Calculated properties

BaYMnS$_4$ (P$\bar{1}$) by DFT-r2SCAN → bulk over shear modulus 1.98, longitudinal sound speed 4.13 km/s, transverse sound speed 2.27 km/s, mean sound speed 2.53 km/s, Debye temperature 260 K, minimum lattice thermal conductivity 0.57 W/(m K)
Ti3Ir2Pt (Cmmm) by DFT-r2SCAN (remark: metallic, and in good metals electrons carry most of the heat) → bulk over shear modulus 2.61, longitudinal sound speed 5.14 km/s, transverse sound speed 2.59 km/s, mean sound speed 2.91 km/s, Debye temperature 351 K, minimum lattice thermal conductivity 0.94 W/(m K)
C$_{11}$H$_{11}$NO$_5$Zn (P$\bar{1}$) by r2SCAN+rVV10 → bulk over shear modulus 2.17, longitudinal sound speed 3.97 km/s, transverse sound speed 2.12 km/s, mean sound speed 2.37 km/s, Debye temperature 329 K, minimum lattice thermal conductivity 0.99 W/(m K)
CaV3O7 (Pnma) by r2SCAN+U → bulk over shear modulus 1.50, longitudinal sound speed 5.60 km/s, transverse sound speed 3.32 km/s, mean sound speed 3.68 km/s, Debye temperature 465 K, minimum lattice thermal conductivity 1.2 W/(m K)